Computed values

Calculations on the coincidence interface of Mo(110) with Ti(0001) (15:14 coincidence cell, rotation angle 0.4°, Ti strained by 1.4% and -0.6%) with r2SCAN (remark: an idealized interface; the partner has distorted) yield a r_min(Mo–Ti) across the interface of 2.65 Å.